First-principles data

Task: estimate the r²SCAN+rVV10 result for C3H6N6O in P2_1/c, no. 14.
Answer: EFG V_zz (O) -22.7 ×10²¹ V/m², O-site field-gradient asymmetry parameter 0.36, O quadrupolar coupling constant C_Q (absolute value) 14.1 MHz and highest O NQR frequency 4.12 MHz